{"formula": "Mn₃Sn₂Se₂", "sg": "#166", "case": "germanium-for-tin substitution (Ge_Sn) (12-fold site), 1 in 8", "xc": "DFT-PBEsol", "cell length a [angstrom]": 5.389, "unit-cell parameter c [angstrom]": 13.97, "avg. dopant–NN distance (12 neighbors) [angstrom]": 2.943, "ΔV/V (per-atom volumes) [%]": -0.885}
{"formula": "TiNb₃", "sg": "#225", "case": "zirconium-for-titanium substitution (Zr_Ti), 1 in 8", "xc": "DFT-r2SCAN", "cell length a [angstrom]": 6.592, "avg. dopant–NN distance (8 neighbors) [angstrom]": 2.895, "ΔV/V (per-atom volumes) [%]": 0.925}
{"formula": "inverse spinel magnesium orthotitanate", "sg": "#74", "case": "phosphorus-for-oxygen substitution (P_O) (next to 3 Mg and 1 Ti), 1 in 16", "xc": "DFT-PBEsol", "cell length a [angstrom]": 5.992, "b [angstrom]": 6.099, "unit-cell parameter c [angstrom]": 8.614, "avg. dopant–NN distance (4 neighbors) [angstrom]": 2.416, "ΔV/V (per-atom volumes) [%]": 5.020}
{"formula": "tin disulfide (SnS₂)", "sg": "#166", "xc": "HSE06+D3", "cell length a [angstrom]": 3.648, "unit-cell parameter c [angstrom]": 54.93, "density [g/cc]": 4.317, "mean nearest-neighbor separation [angstrom]": 2.557, "mean interlayer d-spacing [angstrom]": 6.104, "experiment": "a = 3.64, c = 53 Å (rhombohedral R-3m); SnS2 (P-3m1): density = 4.5 g/cm³ (288 to 298 K)"}